Cr2As (P4/nmm), (100) surface, 7.0 Å film / PBEsol+DMFT / largest lasting moment of a d shell in the paramagnet: 3.946 μB / largest instantaneous moment of a d shell: 4.096 μB